{"compound": "low-cristobalite SiO2(101) with 4.9 single silanol groups per square nanometre", "system": "reaction O-MoCl4* + BH3 → O-MoHCl3* + BH2Cl (ligand swap with a co-reactant; following O-H* + MoCl5 → O-MoCl4* + HCl; the grafted Mo is bonded to one O of the surface), A = 1.63 nm² per surface cell", "method": "r2SCAN+rVV10", "Mo–H distance for the bond formed in the reaction, in the product [angstrom]": 1.66}